[PBEsol+U] TiGeSi2O8 in P3m1, under 10 GPa: conduction-band effective mass = 0.93 m₀
[PBEsol] B1 CsI, biaxial ε∥ = +3%, (001) plane: conduction-band effective mass = 0.35 m₀; vs measured: unstrained CsI (CsCl type, Pm-3m): electron mass 0.42 m_e (band mass, not polaron mass)
[PBEsol] In2HgS4 in I-4: conduction-band effective mass = 0.15 m₀
[PBE] Ga2AlAs3 in R3: conduction-band effective mass = 0.04 m₀
[PBE] Ca4NaAsO3 in P-6m2: conduction-band effective mass = 0.33 m₀
[LDA] Al3GaN4 in P-43m: conduction-band effective mass = 0.40 m₀
[PBEsol] SnCdO3 in R32, under 5 GPa: conduction-band effective mass = 0.17 m₀
[PBEsol] Al4Zn3Mg3N8 in C2, +1.5% axial strain in the [010] direction: conduction-band effective mass = 0.22 m₀
[PBE] SnSiC2 in P-4m2, uniaxial ε_[100] = +1.6%, ε⊥ = 0: conduction-band effective mass = 0.31 m₀
[PBE] ZnSiN2 in P3m1: conduction-band effective mass = 0.24 m₀
[r²SCAN+rVV10] As3N5 in Imm2, +2.4% (100) biaxial strain, out-of-plane dimension fixed: conduction-band effective mass = 0.26 m₀
[PBEsol] Hg3MgSe4 in Pm, fixed MgHg3S4 cell (remark: doubtful: the gap is so narrow that the bands may be inverted): conduction-band effective mass = 0.07 m₀
[optB88-vdW] Si2GeO6 in C2, -1% uniaxial strain along [010]: conduction-band effective mass = 0.53 m₀
[PBEsol] Li7InO4 in C2/m: conduction-band effective mass = 0.69 m₀
[optB88-vdW] Al2GaAs3 in Imm2, -1.2% axial strain in the [100] direction: conduction-band effective mass = 0.09 m₀
[r2SCAN] alpha-cristobalite SiO2 in P41212, +1.2% axial strain in the [100] direction: conduction-band effective mass = 0.54 m₀; vs measured: SiO2 (amorphous): electron mass 0.5 m_e (film, tunnelling effective mass, thermally grown thin oxide, Fowler-Nordheim tunnelling)
[PBE] Al5GaIn2N8 in P3m1, biaxial ε∥ = +0.8%, (0001) plane: conduction-band effective mass = 0.23 m₀
[GLLB-SC] SiGe in I-4m2, -0.8% biaxial strain in the (001) plane: conduction-band effective mass = 0.27 m₀
[PBEsol+D3(BJ)] Li3SbO4 in P-43m: conduction-band effective mass = 0.79 m₀
[PBE] AuCl, two-dimensional (2D) nanosheet, strained -1% along both in-plane axes: conduction-band effective mass = 2.62 m₀
[vdW-DF-cx] pyrochlore Mn2Y2O7: conduction-band effective mass = 0.69 m₀
[PBE+rVV10L] cubic double perovskite NbLuPb2O6: conduction-band effective mass = 0.27 m₀
[PW91] BiNbLi2O6 in R3: conduction-band effective mass = 0.66 m₀
[GFN1-xTB (tight binding)] SnSi4C5 in R3m: conduction-band effective mass = 0.60 m₀